DFT results

At the DD-PBE0 on HSE06 geometries level, the (Fe_Ga–N_i) defect complex in hexagonal gallium(III) nitride (charge -1, spin 3/2, about Cs symmetry, nucleus: Ga with 4 N at 1.86 to 1.94 Å, 3.35 Å from the atom with the most spin, mean of 2 alike) (remark: the isotropic part lacks core polarization) shows a Fermi contact term for ⁶⁹Ga of 19.3 MHz and a b(⁶⁹Ga) (axial hf term, A∥ = a + 2b) of 1.17 MHz.

According to DD-PBE0 on HSE06 geometries, the (Sn_Ga–O_i) defect complex in β-gallia (C2/m, monoclinic) (charge 0, spin 1/2, on the Ga site with 6 O at a mean 2.00 Å, about C1 symmetry, nucleus: Ga with 6 O at 1.93 to 2.10 Å, 2.77 Å from the atom with the most spin) (remark: this charge is never the stable one; the isotropic part lacks core polarization) has a Fermi contact term for ⁶⁹Ga of -16.5 MHz and a b(⁶⁹Ga) (axial hf term, A∥ = a + 2b) of -0.37 MHz.